{"compound": "TiTaNbC3", "space_group": "P3m1, #156", "system": "neutral Ti on the Nb site (Ti_Nb), 24-atom cell, from the pure elements", "method": "optB86b-vdW", "remark": "doubtful: it includes the strain energy of another functional's geometry", "defect formation enthalpy ΔHf [eV]": -0.73}